{"formula": "CaO", "sg": "P6₃/mmc", "xc": "HSE06", "calculated smallest direct band-gap energy Eg,dir [eV]": 5.84, "measured": "CaO (phase not stated): smallest direct gap = 6.88 eV (2 K, at X)"}